## Li2UNbO6 (space group P21/c)
HSE06 results
calculated lowest direct bandgap: 3.28 eV

## cubic MnO<sub>6</sub>SnSr<sub>2</sub> (space group Fm-3m)
HSE06 results
calculated lowest direct bandgap: 2.20 eV
calculated band-gap energy (incl. SOC): 2.07 eV

## ferberite (FeWO4) (space group P2/c)
GW (G0W0@r2SCAN) results
calculated lowest direct bandgap: 1.17 eV
calculated band-gap energy (incl. SOC): 1.11 eV
Z<sub>VBM</sub>: 0.58
quasiparticle residue at the bottom of the conduction band: 0.72

## TlAsF6 (space group R-3)
HSE06 results
calculated lowest direct bandgap: 6.37 eV
calculated band-gap energy (incl. SOC): 6.14 eV
calculated lowest direct energy gap with spin–orbit effects: 6.26 eV

## tetragonal FNU (space group P4/nmm)
r2SCAN results
calculated lowest direct bandgap: 0.61 eV
calculated band-gap energy (incl. SOC): 0.33 eV

## monoclinic NaBC<sub>6</sub>H<sub>3</sub>F<sub>5</sub> (space group P2<sub>1</sub>)
HSE06 results
calculated lowest direct bandgap: 5.04 eV
calculated band-gap energy (incl. SOC): 4.99 eV

## triclinic C<sub>18</sub>H<sub>20</sub>N<sub>2</sub>O<sub>14</sub>S<sub>2</sub> (space group P-1)
HSE06 results
calculated lowest direct bandgap: 2.34 eV
calculated band-gap energy (incl. SOC): 2.34 eV

## monoclinic BrIMn (space group P2<sub>1</sub>/c)
HSE06 results
calculated lowest direct bandgap: 3.58 eV
calculated band-gap energy (incl. SOC): 3.53 eV

## monoclinic O<sub>11</sub>Se<sub>3</sub>V<sub>2</sub> (space group P2<sub>1</sub>/c)
HSE06 results
calculated lowest direct bandgap: 3.35 eV
calculated band-gap energy (incl. SOC): 3.33 eV

## orthorhombic Li<sub>8</sub>Sb<sub>2</sub>Te (space group Immm)
HSE06 results
calculated lowest direct bandgap: 1.43 eV
calculated band-gap energy (incl. SOC): 1.27 eV
calculated lowest direct energy gap with spin–orbit effects: 1.41 eV

## C20H14N2 (space group P-1)
r2SCAN+rVV10 results
calculated lowest direct bandgap: 2.99 eV

## K2UBr6 (space group P-31m)
HSE06 results
calculated lowest direct bandgap: 3.16 eV

## monoclinic As<sub>2</sub>Ge<sub>3</sub>P (space group C2/m)
r2SCAN+rVV10 results
calculated lowest direct bandgap: 0.86 eV

## ordered InGa0.5Al0.5Se3 (space group #15)
r2SCAN+rVV10 results
calculated lowest direct bandgap: 1.03 eV

## Fr2Cd2S3 (space group C2/m)
HSE06 results
calculated lowest direct bandgap: 2.24 eV
calculated band-gap energy (incl. SOC): 2.20 eV
calculated lowest direct energy gap with spin–orbit effects: 2.20 eV

## La3BiCu2O8 (space group P4mm)
r2SCAN+U results
calculated lowest direct bandgap: 0.31 eV
calculated band-gap energy (incl. SOC): 0.24 eV